Calculated properties

r2SCAN gives PtLaSi in No. 194 a formation energy of -1.2 eV per atom.
HSE06 predicts that monoclinic WO3 in No. 14 has a theoretical least direct gap of 2.93 eV. In experiments on it, the smallest direct gap is 3.5 eV (direct optical gap, photoelectrochemical).
PBE predicts that AgLi2Ge in No. 225 has a theoretical band gap of 0.0 eV.
vdW-DF3-opt2 predicts that IrSiP in No. 31 has a theoretical band gap of 0.0 eV.
an independent-particle absorption spectrum (r2SCAN+rVV10, shifted to HSE06's gap) predicts that CdNa2Te2 in No. 72 has an electronic permittivity by independent particles of 5.94, a spread of the onset of absorption between polarisations of 0.26 eV and a theoretical height of the onset of absorption above the band gap of 0.10 eV.
rev-vdW-DF2 predicts that Au2Cs2Cl5 in No. 121 has a density of 5.13 g/cm³, an energy above competing phases of 55 meV/atom and a states at Fermi level of 0.12 per eV per atom.
r2SCAN+rVV10 predicts that WHg2O4 in No. 15 has a volume of 16 Å³ per atom.
HSE06 gives Rh5Sc3Pr4O18 in No. 4 (remark: 4f levels left out) a theoretical band gap of 2.6 eV.